compound	space group	system	theory	remark	calculated smallest direct gap [eV]
monoclinic ordered WSTe₀.₇₅Se₀.₂₅	Cm	uniaxial strain ∥ [010]: -2.4%, transverse dimensions constant	r2SCAN+D3(BJ)	doubtful: the gap is so narrow that the bands may be crossed or inverted	0.439
SnSi4C5	P3m1	-	LDA	-	2.315